At the r2SCAN meta-GGA level, SrTh2H6 [#129] shows a shear modulus of 21 GPa and an elastic modulus of 57 GPa.
According to r2SCAN+U, Mg3V7Si5O20 [#12] has a shear modulus of 114 GPa.
At the r2SCAN meta-GGA level, CoPt [P63/mmc] shows a shear modulus of 99 GPa and an elastic modulus of 260 GPa. In the lab, CoPt (phase not stated) shows a Young's modulus of 196.13 GPa (tempered after quenching, partly ordered).
According to r2SCAN+U, ZnCo3Fe7GeO16 [#1] has a shear modulus of 72 GPa and an elastic modulus of 191 GPa.
According to r2SCAN+U, CuFeInO4 [P21/m] has a shear modulus of 57 GPa and an elastic modulus of 154 GPa.
At the r2SCAN meta-GGA level, Ti4Fe2Ru7Al [R-3m] shows a shear modulus of 114 GPa and an elastic modulus of 292 GPa.
According to r2SCAN+rVV10, ordered Hg0.5Cd0.5SiP2 [#82] has a shear modulus of 43 GPa and an elastic modulus of 112 GPa.
At the r2SCAN+U level, FeVO3 [C2] shows a shear modulus of 84 GPa and an elastic modulus of 224 GPa.
At the r2SCAN meta-GGA level, alumina [#9] shows a shear modulus of 48 GPa and an elastic modulus of 124 GPa. Experiment gives Al2O3 (corundum, R-3c) a shear modulus of 163 GPa (polycrystal, 298 K). Experiment gives Al2O3 (phase not stated) a Young's modulus of 380 GPa (fiber).
According to r2SCAN meta-GGA, Co2PdS4 [Imma] has a shear modulus of 47 GPa and an elastic modulus of 122 GPa.
At the DFT (PBEsol) level, Zr2Fe2Sn [#127] shows a shear modulus of 56 GPa and an elastic modulus of 148 GPa.
At the r2SCAN meta-GGA level, zinc phosphate [#2] shows a shear modulus of 40 GPa and an elastic modulus of 105 GPa.
According to r2SCAN meta-GGA, NiPd3Se [#4] has a shear modulus of 33 GPa and an elastic modulus of 92 GPa.
According to r2SCAN meta-GGA, Ti5FeSb6 [#164] has a shear modulus of 46 GPa and an elastic modulus of 118 GPa.
At the r2SCAN meta-GGA level, Ti3Sn [#223] shows a shear modulus of 69 GPa and an elastic modulus of 173 GPa.
At the r2SCAN meta-GGA level, Ti5CrIn2 [#140] shows a shear modulus of 47 GPa and an elastic modulus of 122 GPa.
At the r2SCAN meta-GGA level, elpasolite Rb2KScF6 shows a shear modulus of 16.3 GPa and an elastic modulus of 42.9 GPa.
At the r2SCAN meta-GGA level, LiMn2F9 [#150] shows a shear modulus of 19 GPa and an elastic modulus of 46 GPa.
According to r2SCAN+rVV10, Sc7Zr2S11 [#12] has a shear modulus of 63 GPa and an elastic modulus of 154 GPa.
At the r2SCAN+rVV10 level, ordered InSb0.5As0.5 [#156] shows a shear modulus of 24 GPa and an elastic modulus of 62 GPa.
According to r2SCAN meta-GGA, niobium monosulfide [#187] has a shear modulus of 106 GPa and an elastic modulus of 269 GPa.
At the r2SCAN+rVV10 level, cyanogen chloride [#59] shows a shear modulus of 6 GPa and an elastic modulus of 16 GPa.
At the r2SCAN+rVV10 level, Li4Tl2BiSb [#194] shows a shear modulus of 22 GPa and an elastic modulus of 55 GPa.
According to r2SCAN+rVV10, CdIn2SnAs4 [I-42m] has a shear modulus of 27 GPa and an elastic modulus of 70 GPa.